We ran DD-RSH-CAM on a C_{O} center in polar orthorhombic zirconium dioxide (site 4a, local environment Zr: 3, O: 1, mean bond length at the site 2.23 Å) and found that its closest carbon–oxygen distance, charge state 0 is 1.51 Å, its distance of the C atom from the lattice site, charge 0 is 0.57 Å, its closest carbon–zirconium distance, charge state -2 is 2.08 Å and its distance of the C atom from the lattice site, charge -2 is 0.45 Å. When a C_{i} center in cubic STO is calculated with DFT-HSE06 (remark: the perfect host is probably unstable at 0 K; this charge state isn't settled), the closest carbon–oxygen distance, charge state +4 is 1.27 Å, the closest carbon–oxygen distance, charge state -1 is 1.33 Å and the closest carbon–oxygen distance, charge state -2 is 1.40 Å.